First-principles data

crystal & symmetry & case & method & remark & result \\
\hline
tetragonal Ba₂FePbS₆ & P4/mmm, #123 & - & SCAN+rVV10 & doubtful: it includes the strain energy of another functional's geometry & E$_f$ -1.04 eV per atom \\
1T-SnSe2 & P-3m1 & - & DFT-PBEsol & - & median optical transition energy 3.613 eV \\
rhombohedral BiNi$_2$GaO$_6$ & R3, No. 146 & - & MACE-MPA-0 (machine-learned potential) & without LO-TO splitting & highest optical phonon frequency at Γ 596 cm⁻¹ \\
Mo3Co3Ru2 & Pmm2 & - & AM05 & - & electron spin polarization in an energy window around E$_F$ -10.25 %; largest single-site spin moment (m$_{max}$) 1.098 μB \\
cubic KLaHfTiO$_6$ & F$\bar{4}$3m, No. 216 & - & DFT-r2SCAN & doubtful & m$_e$* 0.68 m0 \\
monoclinic Ag$_3$Cd$_2$SbO$_6$ & C2/m, No. 12 & - & DFT-PBEsol & - & E$_f$ -0.87 eV per atom \\
pyrochlore calcium pyrotantalate & - & -1% biaxial strain parallel to (001) & DFT-HSE06 & - & ρ 6.553 g cm⁻³; average nearest-neighbour interatomic distance 2.043 Å; minimum first-shell distance around Ta 1.960 Å; maximum first-shell bond length around tantalum 1.970 Å; strain along the (001) plane normal 0.702 % \\
trigonal BaHfN$_2$O$_8$ & P$\bar{3}$m1, No. 164 & - & DD-RSH-CAM & - & strong optical absorption onset E$_{onset}$ at 10 μm⁻¹ 8.275 eV; reflectance (589 nm) 6.088 %; refractive index at 589 nm 1.655; Im(ñ) at 589 nm 0.000; refractive index at 193 nm 1.810; Im(ñ) at 193 nm 0.000 \\